Measurements on Sb2O3 (phase not stated) find a density of 5.5 g/cm³ and a cohesive energy of 4.0547 eV per atom (0 K). DFT-PBE predicts that Sb<sub>2</sub>O<sub>3</sub> (P3<sub>2</sub>21) has a density of 5.56 g/cm³, a signed distance to the hull of all other phases (positive above) of 198 meV/atom and a cohesive energy E<sub>c</sub> of 4.04 eV atom⁻¹.